{"compound": "a free-standing (011) film of 8 cation layers cut from antipolar orthorhombic (Pbca) Hf0.5Zr0.5O2", "system": "indexed on a 10.0 × 5.2 × 5.1 Å cell, Hf and Zr in alternate planes, bare", "method": "one-shot HSE06 on r2SCAN+rVV10 orbitals and geometries", "remark": "not checked against measurements", "specific surface energy (mean of both faces) [J/m^2]": 1.7, "ΔE vs. bulk monoclinic (P21/c) [meV per cation]": 536.7, "parent bulk phase energy with the monoclinic (P21/c) bulk set to zero [meV per cation]": 54.8}
{"compound": "a free-standing (011) film of 8 cation layers cut from monoclinic (P21/c) ZrO2", "system": "with 3 × (O replaced by NH) on each face per 38 Å² cell", "method": "HSE06 on r2SCAN+rVV10 geometries", "remark": "not checked against measurements", "specific surface energy (mean of both faces, relative to the crystal and free NH3 and H2O at 0 K) [J/m^2]": 2.7, "energy with respect to the bulk monoclinic (P21/c) phase and isolated NH3 and H2O molecules at 0 K [meV per cation]": 790.1, "ΔE per O → NH substitution vs. the bare slab (NH3 in, H2O out, negative if favorable) [eV]": 0.934}